DFT results

| Compound | Space group | Case | Functional | Remark | Result |
|---|---|---|---|---|---|
| interstitial O atom in the vicinity of the a-Al2O3/a-SiO2 interface | - | charge-dependent bonding (+1: 1 Al + 1 O, -2: 3 Al), 2.0 Å within a-Al2O3 from interface 1 | HSE06 hybrid DFT | one site in one model | total spin magnetic moment (q = +1) 1 Bohr magnetons; nearest-neighbor distance of the O atom, to O, charge state +1 1.308 Å; IAO charge of the O atom, charge state +1 -0.21 e; highest Hirshfeld atomic spin density, on O, q = +1 0.49 Bohr magnetons |
| B on Ti's site in amorphous Ti35Al15N50 | - | mean over sites | PBEsol on r2SCAN geometries | not checked against measurements; a learned potential made the glass; some hops don't start from their lowest state; only 2 sites gave a value; sites were chosen for an easy hop of the host's atom | migration barrier into a neighboring Ti vacancy 0.83 eV |
| pristine MgO (100) facet | - | Ti atom (in Cl3Ti; bonded to 3 Cl, and to 2 O of the surface) of the adsorbed product of the step TiCl4 → TiCl3* + Cl*, coverage 0.71 × 10¹⁴ cm⁻² | r2SCAN+rVV10 | the product may have lower forms | smallest bonded Ti–Cl distance 2.21 Å; largest bonded Ti–Cl distance 2.41 Å; shortest Ti–O bond length to the surface 1.89 Å; distance from Ti to the farthest surface O atom bonded to it 1.92 Å; vertical position with respect to the top non-H surface atom prior to adsorption 1.9 Å |
| HfZrO4 (hafnium zirconate) | Pc | N–Y defect pair (N_O–Y_Zr), polar orthorhombic phase, Hf and Zr in alternate (001) planes, charge +1, spin 1/2, on the O site with 2 Hf and 1 Zr at a mean 2.11 Å, about C1 symmetry, nucleus: Y with 7 O at 2.15 to 3.02 Å and 1 N at 2.62 Å, part of the defect, 2.62 Å from the atom with the most spin | PBEsol on HSE06 geometries | the isotropic part lacks core polarization | ⁸⁹Y isotropic hyperfine coupling constant -15.4 MHz; anisotropic ⁸⁹Y hyperfine parameter b (A∥ = a + 2b) -2.85 MHz |
| α-cristobalite SiO2(101) with 4.9 NH2 per nm² | - | band of the N-H stretch of weakly hydrogen-bonded NH2 bonded to Hf and Si (the lower in wavenumber of 2 such; one mode per cell) at the reacting site after the step N-H* + Hf(NEtMe)4 → N-Hf(NEtMe)3* + HNEtMe, 1.6 nm² cell | r2SCAN+rVV10 | such values missed their lab check in r2SCAN+rVV10; one of several forms of this termination; the product may have lower forms; rough for a hydrogen-bonded group | Morse estimate of the anharmonic vibrational wave number 3140 cm⁻¹ |
| W_Si in TiSi(210) (Si/Ti-terminated, site depth 5.0 Å) | - | axis convention b < c < a | RPBE on rescaled rev-vdW-DF2 geometries | the same calculation in rev-vdW-DF2 missed its lab check on pure metals | substitutional formation energy E_form (W supplied by solid tungsten, Si removed to solid silicon) 3.12 eV |
| reaction Rh(C2H4)2(Cp)* → Rh(cyclo[CCHCHCHCH])(C2H4)2* + H* on Rh(211) precovered with 1.7 (Cp) per nm² | - | periodic surface cell of 1.78 square nanometres | optB88-vdW//rev-vdW-DF2 | the same calculation in rev-vdW-DF2 missed its lab check on clean surfaces' barriers; the layer rearranges into a higher form than its reference, and a lower one may exist; the search may have missed a lower arrangement of the layer | Ea,app (from the gas-phase reactant) -1.62 eV |
| tetragonal (P42/nmc) ZrO2 with La on 12.5% of the cation sites and Mo on 6.25% of the cation sites | - | stress-free, one quasi-random Zr26La4Mo2O64 cell | r2SCAN meta-GGA | not checked against measurements; the tetragonal cell is distorted, and is tetragonal only on average | pseudocubic short-axis length 5.174 Å; intermediate pseudocubic lattice constant 5.177 Å; long-axis lattice parameter of the pseudocubic cell 5.351 Å |
| H/Si(110) (H-capped everywhere but the reacting site) | - | band of the twist of SiH2 bonded to Cl and Ge (one mode per cell) at the reacting site after the step SiH2Cl2(g) → SiH2Cl* + Cl* (at two bonded surface atoms (bare Si and bare Ge)), slab model with a cell area of 1.3 nm² | DFT (PBEsol) | not checked against measurements; the product may have lower forms | per-cell infrared absorption intensity for light polarized normal to the surface 1.0 km/mol |
| 4H-SiC(000-1) surface with every top-layer C capped by one H, after 12.2 H per nm² are exchanged for Br | - | removal of one surface atom as SiBr4(g), in-plane supercell area: 0.98 nm2 | RPBE//r2SCAN+rVV10 | not checked against measurements; a rebuilt layer, which a real surface needn't reach; an upper bound; on the hexagonally stacked one of this polytype's two terraces | removal energy of the most easily removed site found, with surface species providing any ligands -4.29 eV |
| clean (110) facet of GaAs | - | etch step COF2(g) → COF (on 1 As) + F (on 1 Ga) (COF2 breaking its C-F bond), lateral cell size: 1.35 nm² | r2SCAN+rVV10 | the saddle covers only a later part of the step | fluorine–carbon separation in the transition state for the bond that breaks 1.65 Å; ν_imag(TS) (lower bound) 229 cm⁻¹ |
| decomposition of surface-bound MoO2F2 to surface-bound MoO2F and F on Mo(110) with 10.7 coadsorbed O atoms per nm² | - | periodic surface cell of 1.12 square nanometres | RPBE//rev-vdW-DF2 | the layer has a lower arrangement that the search missed; the layer rearranges into a higher form than its reference, and a lower one may exist | Ea,app (from the gas-phase reactant) -0.43 eV; ΔEa,app (covered − clean), with gas-phase reference states 1.59 eV |